Simulation summary

LAK on r2SCAN geometries run on InGaZnO4 in a low-density amorphous state at 5.24 g/cm³, O atom (bonded to 1 In, 2 Ga and 1 Zn; 3.49 Å from the defect) at an O vacancy holding one H (charge +1; as H on metal; the missing O was bonded to 1 Ga and 2 Zn; nearest metals Ga at 1.6 Å, Zn at 2.0 Å, Zn at 2.1 Å, Zn at 3.4 Å and Ga at 3.6 Å) (remark: such values missed their lab check; a learned potential made the glass) finished: nuclear quadrupole coupling constant C_Q of ¹⁷O = 3.51 MHz